First-principles data

bare Pt(111), ordered monolayer of the phosphonic acid C6H7O3P (R-PO(OH)2 → RPO3* + H2, R = phenyl) / r2SCAN+rVV10 on rev-vdW-DF2 geometries (remark: this kind of calculation missed its lab check) / packing density with the lowest energy per molecule (out of 3.75, 4.28 and 5): 5.00 molecules/nm²
diamond cubic Si (space group Fd-3m, #227), complex formed by an O interstitial defect and a substitutional Zn impurity (O_i–Zn_Si), net spin 1 μB at charge -1 and 0 μB at charge -2 / r2SCAN (remark: the pair isn't bound at some charges; one vibration describes it poorly; such values missed their lab check) / Huang Rhys factor (charge -1, from the geometry of charge -2): 13 / effective phonon energy (charge -1, along the -1/-2 configuration coordinate): 21 meV / Huang Rhys factor (charge -2, from the geometry of charge -1): 11 / effective phonon energy (charge -2, along the -1/-2 configuration coordinate): 24 meV / emission width at 0 K (hole capture at charge -2): 0.08 eV
bare monoclinic HfO2(001), surface Hf atom (bonded to 6 O and H; 1.2 Å below the adsorbate-free surface's top heavy atom) beside intact adsorbed trisilylamine, coverage 0.95 per nm² / r2SCAN+rVV10 (remark: the surface is metastable, as it has a lower form; at best metastable, as a reacted form is lower; a bond of the surface opens) / shortest bond length Hf-O: 1.99 Å / longest bond length Hf-O: 2.32 Å / bond length Hf-H: 2.24 Å
amorphous In-Ga-Zn-O (In:Ga:Zn = 2:3:1), Ga atom (bonded to 5 O; 3.91 Å from the defect) (the higher in shift of 2 such) at an O vacancy holding two H (charge +2; as one H on metal and a hydroxyl; the missing O was bonded to 1 In and 2 Ga; nearest metals Ga at 1.9 Å, In at 2.1 Å, Ga at 2.5 Å, In at 3.1 Å and Ga at 3.5 Å) / r2SCAN (remark: not checked against measurements; a learned potential made the glass; without the cell's charged background, about 0.2 eV higher per unit of positive charge; with the core hole its sign may differ) / initial-state Ga 1s binding-energy shift (relative to its element's mean in the defect-free film): -0.09 eV / initial-state Ga 1s binding-energy shift (relative to the same atom without the defect): -0.02 eV
gaseous SiHClI2, name: chlorodiiodosilane / G0W0@ωB97X-D3(BJ)//ωB97X-D3(BJ) / binding energy of occupied level 1 (counted from the highest, with levels of like energy grouped): 9.9 eV / binding energy of occupied level 2 (counted from the highest, with levels of like energy grouped): 10.3 eV / binding energy of occupied level 3 (counted from the highest, with levels of like energy grouped): 10.7 eV / binding energy of occupied level 4 (counted from the highest, with levels of like energy grouped): 11.7 eV / binding energy of occupied level 5 (counted from the highest, with levels of like energy grouped): 12.1 eV / binding energy of occupied level 6 (counted from the highest, with levels of like energy grouped): 13.5 eV
8-formula-unit perovskite SrHfO3 cell containing 1 In in place of Hf and 1 H on interstitial sites, lowest arrangement found, stress-free, space group P1, pseudocubic axes a ≤ b ≤ c / LDA (remark: not checked against measurements; includes local shifts around the defects) / mean polar displacement of Hf along a: 0.010 Å / mean polar displacement of Hf along b: 0.004 Å / mean polar displacement of Hf along c: 0.015 Å / ionic polarization from formal charges: 2.3 μC/cm²
OH-terminated α-cristobalite SiO2(101) with 4.9 OH nm⁻² as single silanols, reaction Ga-O-H* + ZrCl4 → Ga-O-ZrCl3* + HCl (next cycle's ligand exchange; following O-H* + GaMe3 → O-GaMe2* + CH4 and then O-GaMe2* + H2O → O-GaMe(OH)* + CH4 and then O-GaMe(OH)* + H2O → O-Ga(OH)2* + CH4; the grafted Ga is bonded to one O and one OH of the surface), 1.63 nm² cell / HSE06-D3(BJ)//r2SCAN+rVV10 (remark: the starting surface has a lower form) / calculated gap of the thin slab with its surface states (before the step): 7.13 eV / highest occupied level of the slab (before the step, relative to vacuum): -8.66 eV / lowest unoccupied level of the slab (before the step, relative to vacuum): -1.53 eV / calculated gap of the thin slab with its surface states (at the transition state): 5.65 eV / calculated gap of the thin slab with its surface states (after the step, with any gaseous product gone): 5.89 eV / highest occupied level of the slab (after the step, with any gaseous product gone, relative to vacuum): -8.62 eV
Ru (space group P6_3/mmc, #194), ordered substitutional alloy with Sb occupying 1/16 of the Ru sites, neutral Ru15Sb cell of symmetry P-6m2, in tension along [0001], other stresses relaxed / r2SCAN (remark: run without spin, though a magnetic state lies lower at the highest stress) / volume change (at 10.9% tensile strain): 6.5 % / volume change (at 12.5% tensile strain): 7.3 %
wurtzite GaN (space group P6_3mc, #186), complex formed by a substitutional Sn impurity at the Ga site and a substitutional Li impurity at the Ga site (Sn_Ga–Li_Ga), in its lowest form at each charge / HSE06 (remark: the spin is unsure; not checked against measurements) / transition level above the valence band top at a hydrostatic volume change of -1.5% (+1/0): 0.278 eV / transition level above the valence band top at a hydrostatic volume change of +1.5% (+1/0): 0.329 eV / transition level above the valence band top at -2% biaxial strain in the (001) plane (+1/0): 0.219 eV / transition level above the valence band top at +2% biaxial strain in the (001) plane (+1/0): 0.265 eV / transition level above the valence band top at -1% strain under uniaxial stress along [100] in the most favourable orientation (+1/0): 0.248 eV / transition level above the valence band top at +1% strain under uniaxial stress along [100] in the most favourable orientation (+1/0): 0.273 eV
cubic Y2O3, substitutional Al impurity at the Y site (Al_Y), charge -1, spin 1/2, on the Y site with 6 O at a mean 2.28 Å, about C1 symmetry, nucleus: Al with 4 O at 1.85 to 1.89 Å, part of the defect, 3.64 Å from the atom with the most spin / HSE06 (remark: the isotropic part lacks core polarization) / isotropic ²⁷Al hyperfine coupling a: 19.0 MHz / axial ²⁷Al hyperfine coupling b (A∥ = a + 2b): 0.52 MHz
beta-Ga2O3 (space group C2/m, #12), substitutional Ir impurity at the Ga site (Ir_Ga), on the Ga site with 6 O neighbours at a mean 2.00 Å, net spin 2 μB at charge +2 and 1 μB at charge +1 / r2SCAN (remark: such energies were too low in their lab check) / vertical emission energy if radiative (electron capture at charge +2): 1.82 eV
isolated In adatom on the bare RuO2(110) surface, unreacted with the surface / r2SCAN+rVV10 (remark: this method missed its lab check; the slab's magnetism may be an artefact) / binding energy against the free atom (positive if bound): 3.30 eV
F adatom on the mixed Al/Ni-terminated NiAl(110) surface, the most weakly bound atom of an adsorbed layer of 5.7 F atoms/nm² (4 per cell), with the others left on the surface, most stable site / rev-vdW-DF2 / largest displacement of a host atom (in the cell, from all its F atoms together): 0.32 Å / strain energy of the host lattice (in the cell, from all its F atoms together): 1.00 eV
gas-phase dissociative electron attachment e⁻ + VCpF → VF⁻ + Cp / r2SCAN-D4//ωB97X-D3(BJ) (remark: not checked against measurements) / thermochemical threshold energy at 0 K: 3.80 eV
free-standing HfO2 slab (parent phase: monoclinic P21/c, orientation: (-111), cation layers: 6), with 2 H2O taken up on each face, doped with 2 Y for Hf and 1 O vacancy per 44 Å² cell, dopants in the middle layers / r2SCAN+rVV10 (remark: not checked against measurements; sensitive to the arrangement of H) / magnitude of the change on doping in the vacuum-level step: 0.50 eV
scission of surface-bound SiCl2CH3 into surface-bound CH3 and SiCl2 on the Si/Ti termination of Ti5Si3(0001) / harmonic transition-state theory on r2SCAN+rVV10//rev-vdW-DF2 (remark: the same calculation in rev-vdW-DF2 missed its lab check on barriers; run without spin, with rev-vdW-DF2's change with spin added; the program warned about an electronic state) / log10 of the forward rate constant in s⁻¹ (200 °C): -6.2 / log10 of the forward rate constant in s⁻¹ (300 °C): -2.7 / log10 of the forward rate constant in s⁻¹ (400 °C): -0.2 / log10 of the backward rate constant in s⁻¹ (300 °C, per site at unit coverages): -6.8